First-principles data

crystal, functional, remark, activation barrier relative to the adsorbed reactant [eV]
the reaction CHCH2CH2C* → CCH2CH2C* + H* on Ru(0001), rev-vdW-DF2, this method missed its lab check, 0.11